Simulation summary

Crystal	Space group	Case	Functional	Remark	Energy of formation [eV per atom]
hexagonal intermetallic Co4Fe3Pd	No. 187	-	rSCAN	doubtful: it includes the strain energy of another functional's geometry	0.09
tetragonal Cs3Cu2I (cesium copper iodide)	No. 123	-	r2SCAN	-	-0.30
LaZnAl2Ga	I4mm	-	HSE06	doubtful: it includes the strain energy of another functional's geometry	-0.56
rhombohedral intermetallic Sc4PtNi2Sn	No. 166	-	MACE-MPA-0 (machine-learned potential)	-	-0.68
cubic Mo2PdNiSi2 (molybdenum palladium nickel silicide)	No. 216	-	optPBE-vdW	doubtful: it includes the strain energy of another functional's geometry	0.18
tetragonal Cu2CdO4 (copper cadmium oxide)	No. 88	-	LDA	doubtful: it includes the strain energy of another functional's geometry	-0.90
rhombohedral La2NiZnO6 (lanthanum nickel zinc oxide)	No. 148	-	PBEsol	-	-2.38
NbNi2Rh3Al2	P3m1	-	MS-B86bl	doubtful: it includes the strain energy of another functional's geometry	-0.48
YC	P63/mmc	-	PBEsol	-	0.29
orthorhombic ordered Mg0.5Cd0.5B2	No. 69	-	r2SCAN+D4	doubtful: it includes the strain energy of another functional's geometry	0.16
trigonal Li2TeF6	No. 162	P-31m atomic arrangement with 33% mixed pairs	r2SCAN+D3(BJ)	doubtful: it includes the strain energy of another functional's geometry	-2.16
TiNbNi2Zn2	P-3m1	-	RPA@r2SCAN	-	-0.27
cubic intermetallic V6NiSn	No. 200	-	SevenNet-l3i5 (machine-learned potential)	-	-0.06
cubic Ga4As3Bi	No. 215	-	PBEsol	-	-0.18
orthorhombic ordered TaSi0.5Ge0.5	No. 47	-	PET-OMAD-S (machine-learned potential)	-	-0.20
orthorhombic intermetallic BaPtNiAl5	No. 44	-	PET-OMat-S (machine-learned potential)	-	-0.60
tetragonal intermetallic Hf8Cr	No. 139	-	PBEsol	-	0.17
monoclinic HfMoSn2Se8 (hafnium molybdenum tin selenide)	No. 12	-	r2SCAN+rVV10	-	-0.67
monoclinic intermetallic Fe2Pt3Co2	No. 12	-	PBEsol	-	-0.07
C6H4F4Br2Bi2	P-1	-	r2SCAN+D3(BJ)-ATM	-	-0.27
monoclinic W2S (tungsten sulfide)	No. 12	-	LDA	doubtful: it includes the strain energy of another functional's geometry	-0.18
tetragonal intermetallic Ta7Fe	No. 139	-	PET-OMat-S (machine-learned potential)	-	0.00
trigonal intermetallic CoAu5Ga2Bi2	No. 156	-	MACE-MPA-0 (machine-learned potential)	-	0.01
tetragonal Al2B3N3P2	No. 119	-	MS-B86bl	doubtful: it includes the strain energy of another functional's geometry	-0.31